formula	symmetry	case	theory	remark	calculated band gap [eV]	experiment
Sn2Be2P3Sb	P1	-	MGGAC	-	1.08	-
NiPt2PdGe2(11-20) surface	P3m1	6.0 Å thin film	HSE06	-	0.00	-
RhIr2(0001) surface	P-3m1	6.6 Å thin film	r²SCAN	-	0.00	-
K2MoO2S2	C2/c	(001) surface, 4.1 Å film	HSEsol+SOC	-	3.56	-
Ag3Pt2	P42/m	-	HSE06	-	0.00	-
TiNa2O3(001) surface	C2/c	5.0 Å thin film	HSE12s	-	4.97	-
Al5Ni3Pt2(110) surface	P4/mmm	6.3 Å thin film	HSE06	-	0.00	-
InRu2Y3(101) surface	P4/mmm	9.8 Å thin film	optB86b-vdW	-	0.00	-
Cu2YLaO4	P-3m1	-	PBEsol	-	2.47	-
NiZrSi(001) surface	P4/nmm	12.7 Å thin film	TM	-	0.00	-
Sn2VBaF8(010) surface	P-1	11.0 Å thin film	HSE06	-	2.20	-
VO2(100) surface	I4/m	15.0 Å thin film	HSE06	doubtful	0.35	bulk VO2 (P21/c): band gap = 0.6 eV (298 K)
Mg2SrAs2	P-3m1	-	BEEF-vdW	-	1.49	-
Ge3O4(010) surface	Pbam	12.5 Å thin film	PBEsol	-	1.72	-
HfTiNiSi3	Pm	-	OFR2	-	0.00	-
celestine (SrSO4)	Pnma	(001) surface, 6.9 Å film	HSE06	-	6.83	-
Ca4Sr2Ba(11-20) surface	P3m1	10.0 Å thin film	HSE06	-	0.00	-
Al2Pt2Ba(100) surface	P4/nmm	4.4 Å thin film	r²SCAN	-	0.00	-
Co2NdB2	I4/mmm	-	TM	-	0.00	-
Mn2YSi2	I4/mmm	-	PBEsol+DMFT	-	0.00	-
SrTl3	-	(111) film, about 8 Å thick	HSEsol	-	0.00	-
WRb2ClBr5	I4mm	-	HSE06	doubtful	0.28	-
NpH2	Fm-3m	-	rVV10	not the ground state	0.00	-
Y4HfN5	I4/m	(110) surface, 10.7 Å film	HSE06	-	0.00	-